Calculated properties

Q: What does r²SCAN give for Gd1 Mo1 O5 in P2_1/c, monoclinic?
A: The mean electron effective mass is 3.70 m_e.

Q: What does HSE give for Ba4Re2O9(BO3) in Cm?
A: The calculated least direct gap is 1.69 eV.